Calculated properties

Zr<sub>4</sub>WC<sub>4</sub> (#87); HSE06 hybrid DFT; elastic stiffness coefficient c<sub>33</sub>: 421.0 GPa; elastic stiffness coefficient c<sub>44</sub>: 125.9 GPa; ν<sub>H</sub>: 0.217; aggregate compressional wave velocity V<sub>P</sub>: 7.202 km/s; isotropic aggregate V<sub>S</sub>: 4.332 km/s; Debye temperature from elastic wave velocities: 599.1 K
TaTi<sub>3</sub>Bi<sub>2</sub>P<sub>2</sub> (#156); DFT-LDA; elastic stiffness coefficient c<sub>33</sub>: 198.4 GPa; elastic stiffness coefficient c<sub>44</sub>: 116.0 GPa; ν<sub>H</sub>: 0.255; aggregate compressional wave velocity V<sub>P</sub>: 4.986 km/s; isotropic aggregate V<sub>S</sub>: 2.859 km/s; Debye temperature from elastic wave velocities: 361.0 K
CuAl<sub>3</sub>P<sub>2</sub>S<sub>2</sub> (#115), lattice fixed to that of CuAl<sub>3</sub>P<sub>2</sub>Se<sub>2</sub>; r2SCAN meta-GGA; elastic stiffness coefficient c<sub>33</sub>: 94.86 GPa; elastic stiffness coefficient c<sub>44</sub>: 51.46 GPa; ν<sub>H</sub>: 0.220; aggregate compressional wave velocity V<sub>P</sub>: 6.614 km/s; isotropic aggregate V<sub>S</sub>: 3.965 km/s; Debye temperature from elastic wave velocities: 472.9 K
SrZnSi<sub>2</sub>O<sub>6</sub> (#148); DFT (PBEsol); elastic stiffness coefficient c<sub>33</sub>: 224.4 GPa; elastic stiffness coefficient c<sub>44</sub>: 29.19 GPa; ν<sub>H</sub>: 0.286; aggregate compressional wave velocity V<sub>P</sub>: 7.212 km/s; isotropic aggregate V<sub>S</sub>: 3.951 km/s; Debye temperature from elastic wave velocities: 571.9 K
Zr<sub>2</sub>PdNi<sub>3</sub>In<sub>2</sub> (#115); DFT (PBEsol); elastic stiffness coefficient c<sub>33</sub>: 202.5 GPa; elastic stiffness coefficient c<sub>44</sub>: 69.44 GPa; ν<sub>H</sub>: 0.352; aggregate compressional wave velocity V<sub>P</sub>: 4.963 km/s; isotropic aggregate V<sub>S</sub>: 2.371 km/s; Debye temperature from elastic wave velocities: 316.7 K
Mg<sub>4</sub>Pt<sub>2</sub>PdAg (#166); r2SCAN meta-GGA; elastic stiffness coefficient c<sub>33</sub>: 197.3 GPa; elastic stiffness coefficient c<sub>44</sub>: 27.76 GPa; ν<sub>H</sub>: 0.367; aggregate compressional wave velocity V<sub>P</sub>: 4.070 km/s; isotropic aggregate V<sub>S</sub>: 1.864 km/s; Debye temperature from elastic wave velocities: 247.8 K
TaNbTe (P4mm); rVV10; elastic stiffness coefficient c<sub>33</sub>: 63.67 GPa; elastic stiffness coefficient c<sub>44</sub>: 9.69 GPa; ν<sub>H</sub>: 0.330
CsInZnF<sub>6</sub> (#149); DFT (PBEsol); elastic stiffness coefficient c<sub>33</sub>: 33.55 GPa; elastic stiffness coefficient c<sub>44</sub>: 11.77 GPa; ν<sub>H</sub>: 0.327; aggregate compressional wave velocity V<sub>P</sub>: 3.428 km/s; isotropic aggregate V<sub>S</sub>: 1.736 km/s; Debye temperature from elastic wave velocities: 217.3 K
BaMgPb (P4/nmm); r2SCAN meta-GGA; elastic stiffness coefficient c<sub>33</sub>: 46.90 GPa; elastic stiffness coefficient c<sub>44</sub>: 18.00 GPa; ν<sub>H</sub>: 0.222; aggregate compressional wave velocity V<sub>P</sub>: 3.127 km/s; isotropic aggregate V<sub>S</sub>: 1.870 km/s; Debye temperature from elastic wave velocities: 189.8 K
Ba<sub>2</sub>Pt<sub>2</sub>Pd<sub>2</sub>As<sub>3</sub> (#119); DFT (PBEsol); elastic stiffness coefficient c<sub>33</sub>: 167.1 GPa; elastic stiffness coefficient c<sub>44</sub>: 39.21 GPa; ν<sub>H</sub>: 0.333; aggregate compressional wave velocity V<sub>P</sub>: 3.987 km/s; isotropic aggregate V<sub>S</sub>: 1.995 km/s; Debye temperature from elastic wave velocities: 239.9 K
Ca<sub>4</sub>BiSe<sub>2</sub>Cl (#139); r2SCAN meta-GGA; elastic stiffness coefficient c<sub>33</sub>: 82.11 GPa; elastic stiffness coefficient c<sub>44</sub>: 22.49 GPa; ν<sub>H</sub>: 0.227; aggregate compressional wave velocity V<sub>P</sub>: 4.375 km/s; isotropic aggregate V<sub>S</sub>: 2.600 km/s; Debye temperature from elastic wave velocities: 281.6 K
rutile hafnium dioxide; r2SCAN meta-GGA; elastic stiffness coefficient c<sub>33</sub>: 506.7 GPa; elastic stiffness coefficient c<sub>44</sub>: 113.2 GPa; ν<sub>H</sub>: 0.294; vs observed: HfO2 (phase not stated): Poisson's ratio = 0.2
Fe<sub>2</sub>ZnSi (#123); DFT (PBEsol) (remark: doubtful); elastic stiffness coefficient c<sub>33</sub>: 268.5 GPa; ν<sub>H</sub>: 0.281; aggregate compressional wave velocity V<sub>P</sub>: 6.666 km/s
Sc<sub>4</sub>InSnC<sub>2</sub> (#187), lattice fixed to that of Ti<sub>4</sub>InSnC<sub>2</sub>; DFT (PBEsol); elastic stiffness coefficient c<sub>33</sub>: 372.1 GPa; elastic stiffness coefficient c<sub>44</sub>: 96.60 GPa; ν<sub>H</sub>: 0.318; aggregate compressional wave velocity V<sub>P</sub>: 7.199 km/s; isotropic aggregate V<sub>S</sub>: 3.718 km/s; Debye temperature from elastic wave velocities: 506.9 K
COSe (#160); HSE06+D3(BJ); elastic stiffness coefficient c<sub>33</sub>: 30.79 GPa; elastic stiffness coefficient c<sub>44</sub>: 2.43 GPa; ν<sub>H</sub>: 0.250
KHF2 (P63/mmc), on the lattice of TlHF2; Hartree-Fock; elastic stiffness coefficient c<sub>33</sub>: 23.84 GPa; elastic stiffness coefficient c<sub>44</sub>: 3.31 GPa; ν<sub>H</sub>: 0.166; aggregate compressional wave velocity V<sub>P</sub>: 2.619 km/s; isotropic aggregate V<sub>S</sub>: 1.658 km/s; Debye temperature from elastic wave velocities: 192.4 K
Ti4CdSiC2 (P-6m2), on the lattice of Ti4InSiC2; HSE06 hybrid DFT; elastic stiffness coefficient c<sub>33</sub>: 298.0 GPa; elastic stiffness coefficient c<sub>44</sub>: 92.17 GPa; ν<sub>H</sub>: 0.215; aggregate compressional wave velocity V<sub>P</sub>: 7.405 km/s; isotropic aggregate V<sub>S</sub>: 4.462 km/s; Debye temperature from elastic wave velocities: 613.4 K
ZrTe2 (P63mc); rVV10; elastic stiffness coefficient c<sub>33</sub>: 41.53 GPa; elastic stiffness coefficient c<sub>44</sub>: 8.40 GPa; ν<sub>H</sub>: 0.277
Zr2AgNi3In2 (P-4m2); r2SCAN meta-GGA; elastic stiffness coefficient c<sub>33</sub>: 176.6 GPa; elastic stiffness coefficient c<sub>44</sub>: 61.66 GPa; ν<sub>H</sub>: 0.348; aggregate compressional wave velocity V<sub>P</sub>: 4.823 km/s; isotropic aggregate V<sub>S</sub>: 2.330 km/s; Debye temperature from elastic wave velocities: 306.9 K
RbCdCl2Br (P4/mmm); CAM-B3LYP; elastic stiffness coefficient c<sub>33</sub>: 53.19 GPa; elastic stiffness coefficient c<sub>44</sub>: 10.62 GPa; ν<sub>H</sub>: 0.313; aggregate compressional wave velocity V<sub>P</sub>: 3.669 km/s; isotropic aggregate V<sub>S</sub>: 1.913 km/s; Debye temperature from elastic wave velocities: 203.8 K
CoB (I41/amd); DFT (PBEsol); elastic stiffness coefficient c<sub>33</sub>: 574.3 GPa; elastic stiffness coefficient c<sub>44</sub>: 171.3 GPa; ν<sub>H</sub>: 0.301; aggregate compressional wave velocity V<sub>P</sub>: 8.239 km/s; isotropic aggregate V<sub>S</sub>: 4.395 km/s; Debye temperature from elastic wave velocities: 743.5 K; vs observed: CoB (Pnma): Debye temperature = 696 K (calorimetric, low-temperature specific heat)
Nb<sub>5</sub>W<sub>4</sub>Co (#123); DFT (PBEsol) (remark: not the ground state; doubtful); elastic stiffness coefficient c<sub>33</sub>: 376.9 GPa; elastic stiffness coefficient c<sub>44</sub>: 55.94 GPa; ν<sub>H</sub>: 0.358; aggregate compressional wave velocity V<sub>P</sub>: 5.125 km/s; isotropic aggregate V<sub>S</sub>: 2.409 km/s; Debye temperature from elastic wave velocities: 320.4 K
Ag<sub>2</sub>Rh<sub>5</sub> (#139); DFT (PBEsol); elastic stiffness coefficient c<sub>33</sub>: 292.6 GPa; elastic stiffness coefficient c<sub>44</sub>: 105.3 GPa; ν<sub>H</sub>: 0.298; aggregate compressional wave velocity V<sub>P</sub>: 5.402 km/s; isotropic aggregate V<sub>S</sub>: 2.900 km/s; Debye temperature from elastic wave velocities: 396.6 K
ScTi<sub>2</sub>B<sub>6</sub> (#191); HSE06 hybrid DFT; elastic stiffness coefficient c<sub>33</sub>: 461.6 GPa; elastic stiffness coefficient c<sub>44</sub>: 255.2 GPa; ν<sub>H</sub>: 0.105; aggregate compressional wave velocity V<sub>P</sub>: 11.83 km/s; isotropic aggregate V<sub>S</sub>: 7.856 km/s; Debye temperature from elastic wave velocities: 1236 K